DFT results

When Ba5V5O14 (P-3m1) is calculated with BEEF-vdW, the density of states within about 0.4 eV of the Fermi level is 0.428 states/eV per atom, the spin polarisation near the Fermi level is 41.25 % and the largest spin moment on one atom is 1.859 μB.

When Sc4RhPd2Au (R-3m) is calculated with PET-OMAD-S (machine-learned potential), the shear modulus (Hill average) is 39.80 GPa, the Young's modulus (Hill average) is 107.2 GPa, the elastic constant C11 is 176.4 GPa, the elastic constant C12 is 93.72 GPa, the elastic constant C13 is 82.97 GPa and the elastic constant C33 is 181.8 GPa.